First-principles data

[r2SCAN with HSE06 band edges] Al3 Ga1 P4 [P-43m], F-on-P substitution, an ordered alloy (remark: such peaks were too low in GaN): vertical emission energy for radiative hole capture by the +1 state = 0.57 eV
[r2SCAN with HSE06 band edges] Mg1 Se8 Zn7 [F-43m], P-on-Zn substitution, an ordered alloy, on the 24g site with 4 Se neighbours at a mean 2.46 Å (remark: such peaks were too low in GaN): vertical emission energy for radiative hole capture by the 0 state = 0.77 eV
[r2SCAN with HSE06 band edges] Mg1 O2 Zn1 [Pmc21], Nb-on-Mg substitution, an ordered alloy (remark: an unsure finite-size correction; such peaks were too low in GaN): vertical emission energy for radiative hole capture by the +2 state = 1.38 eV